* clean TiN (100) facet, reaction Ru(tmm)(CO)3 → Ru(tmm)(CO)2* + CO* (Ru(tmm)(CO)3 = tricarbonyl(trimethylenemethane)ruthenium) at a full inhibitor layer of 1-octanethiol (bound by OctSH → C8H17S* + ½ H2; 5.6 per nm²), less one molecule per cell,, 1.78 nm² cell, gas at 10 Pa: transition-state theory on optB88-vdW//r2SCAN+rVV10 (remark: not checked against measurements; a higher saddle may lie on the way; from a constrained structure, not a true saddle; its electronic state is in doubt; the reference layer relaxed to a lower form; with estimated vibrations) Arrhenius activation energy of the reaction from the adsorbed state at 250 °C 2.60 eV, log10(k/s⁻¹) from the adsorbed state at 250 °C -13.8, log₁₀ of the forward reaction rate per surface site (s⁻¹) at 250 °C, back reaction ignored -22.2
* Si(110):H with one Si–H bond per top-layer atom, reaction Mo(CO)6 → Mo(CO)5* + CO, 1.25 nm² cell, gas at 10 Pa: transition-state theory on r2SCAN+rVV10 (remark: this method missed its lab check on sticking probabilities) Arrhenius activation energy of the reaction from the adsorbed state at 250 °C 1.50 eV, log10 of the attempt frequency for reaction from the adsorbed state in s⁻¹ at 250 °C 13.2, log10(k/s⁻¹) from the adsorbed state at 250 °C -1.3, decadic logarithm of the reverse reaction rate constant, k in s⁻¹, at 250 °C 5.2, log10 of the reaction probability per impingement at T = 250 °C -15.6
* amorphous Al₂O₃ with 7.2 OH/nm², reaction [C7H5O2]* + MoCl5 → Cl* + [C7H5O2]MoCl4* at a full inhibitor layer of benzoic acid (bound by PhCOOH + OH* → C7H5O2* + H2O; 4.5 per nm²), 1.11 nm² cell, gas at 10 Pa: transition-state theory on optB88-vdW//r2SCAN+rVV10 (remark: not checked against measurements; from a constrained structure, not a true saddle; one patch of a glass that a learned potential made; the slab has a lower form; with estimated vibrations) Arrhenius activation energy of the reaction from the adsorbed state at 400 °C 3.91 eV, log10(k/s⁻¹) from the adsorbed state at 400 °C -18.9, log10 of the reaction probability per impingement at T = 400 °C -31.4
* clean Ru(0001) surface, reaction C6H9* + H2O → BuCCH + OH* at a full inhibitor layer of 1-hexyne (bound by BuCCH → C6H9* + ½ H2; 6.3 per nm²), 1.57 nm² cell, gas at 10 Pa: transition-state theory on optB88-vdW//r2SCAN+rVV10 (remark: r2SCAN+rVV10 missed its lab check on layers' densities and losses; a higher saddle may lie on the way; a lower path may exist) Arrhenius activation energy of the reaction from the adsorbed state at 250 °C 1.25 eV, log10(k/s⁻¹) from the adsorbed state at 250 °C -2.5, log10 of the reaction probability per impingement at T = 250 °C -16.4
* clean TiC (100) facet, reaction [C4H9S]* + Ru(tmm)(CO)3 → [C4H9S]Ru(tmm)(CO)2* + CO (Ru(tmm)(CO)3 = tricarbonyl(trimethylenemethane)ruthenium) at a full inhibitor layer of butanethiol (bound by BuSH → C4H9S* + H*; 2.5 per nm²), less one molecule per cell,, 1.21 nm² cell, gas at 10 Pa: transition-state theory on rev-vdW-DF2//r2SCAN+rVV10 (remark: not checked against measurements; with estimated vibrations) Arrhenius activation energy of the reaction from the adsorbed state at 250 °C 1.81 eV, log10(k/s⁻¹) from the adsorbed state at 250 °C -4.3, decadic logarithm of the reverse reaction rate constant, k in s⁻¹, at 250 °C 9.2, E_a for desorption of the gaseous product (Arrhenius, 250 °C) 0.73 eV, log10 k in s⁻¹ for the product desorption step at 250 °C 9.3, log10 of the reaction probability per impingement at T = 250 °C -11.7
* wurtzite CoO(0001) with 5.7 bridging OH per nm² (a model of cobalt's native oxide), reaction Ru(cymene)(chd) → C16H21Ru* + H* (by C-H scission, and then H2O leaves to the gas, taking the surface's OH with it; Ru(cymene)(chd) = (1,3-cyclohexadiene)(p-cymene)ruthenium), 1.40 nm² cell, gas at 10 Pa: transition-state theory on HSE06-D3(BJ)//r2SCAN+rVV10 (remark: r2SCAN+rVV10 missed its lab check on sticking probabilities; a lower path may exist; with estimated vibrations) Arrhenius activation energy of the reaction from the adsorbed state at 250 °C 1.26 eV, log10(k/s⁻¹) from the adsorbed state at 250 °C 0.1, decadic logarithm of the reverse reaction rate constant, k in s⁻¹, at 250 °C 7.8, log10 of the reaction probability per impingement at T = 250 °C -8.8
* clean Co(0001) surface, reaction Ru(acac)3 → C15H20O6Ru* + H* (by C-H scission; Ru(acac)3 = tris(acetylacetonato)ruthenium), 1.47 nm² cell, gas at 10 Pa: transition-state theory on r2SCAN+rVV10 (remark: this method missed its lab check on sticking probabilities; a higher saddle may lie on the way; crowded by its periodic images; the adsorbed molecule has a nearly broken bond; with estimated vibrations) Arrhenius activation energy of the reaction from the adsorbed state at 250 °C 1.07 eV, log10 of the attempt frequency for reaction from the adsorbed state in s⁻¹ at 250 °C 11.6, log10(k/s⁻¹) from the adsorbed state at 250 °C 1.3
* amorphous HfO₂ with 6.7 OH/nm², reaction O-H* + HfCl4 → O-HfCl3* + HCl at a full inhibitor layer of 1,3-dimethylimidazol-2-ylidene (bound by IMe + H* → C5H9N2*; 0.8 per nm²), 1.19 nm² cell, gas at 10 Pa: transition-state theory on HSE06-D3(BJ)//r2SCAN+rVV10 (remark: not checked against measurements; from a constrained structure, not a true saddle; one patch of a glass that a learned potential made; the products lie above the transition state; with estimated vibrations) Arrhenius activation energy of the reaction from the adsorbed state at 250 °C 1.45 eV, log10(k/s⁻¹) from the adsorbed state at 250 °C -0.8, log10 of the reaction probability per impingement at T = 250 °C 0.0